r2SCAN on HSE06 geometries gives the Ga_Al–V_N complex in w-aluminum nitride (charge +2, spin 1/2, about Cs symmetry, nucleus: Al with 3 N at 1.83 to 1.84 Å, 3.39 Å from the atom with the most spin, mean of 2 alike) (remark: the isotropic part lacks core polarization) an isotropic component of the aluminum-27 hyperfine interaction of 50.8 MHz and an axial part b of the aluminum-27 hyperfine interaction (A∥ = A_iso + 2b) of 10.7 MHz.
HSE06 hybrid DFT gives the C_O–Hf_Al complex in α-aluminum oxide [R-3c, no. 167] (charge 0, spin 1/2, about C1 symmetry, nucleus: Al with 5 O at 1.83 to 2.09 Å and 1 C at 1.94 Å, 1.94 Å from the atom with the most spin) (remark: the isotropic part lacks core polarization) an isotropic component of the aluminum-27 hyperfine interaction of -25.4 MHz and an axial part b of the aluminum-27 hyperfine interaction (A∥ = A_iso + 2b) of 2.65 MHz.
HSE06 hybrid DFT predicts that the Al_Hf–N_O complex in ferroelectric orthorhombic hafnia (charge +3, spin 1/2, on the O site with 3 Hf at a mean 2.10 Å, about C1 symmetry, nucleus: Al with 4 O at 1.79 to 1.89 Å, 1 N at 1.95 Å and 2 Hf at 2.89 to 2.91 Å, part of the defect, 1.95 Å from the atom with the most spin) (remark: the electron may be partly the host's own; the isotropic part lacks core polarization) has an isotropic component of the aluminum-27 hyperfine interaction of 31.8 MHz and an axial part b of the aluminum-27 hyperfine interaction (A∥ = A_iso + 2b) of 5.24 MHz.